Zr2TiHfO8 (P-1, no. 2)
functional: LAK
remark: doubtful: the cell and its end members may not have kept one structure
E_mix (ref. HfZrO4 and TiZrO4, both P21/c): 7.372 meV/atom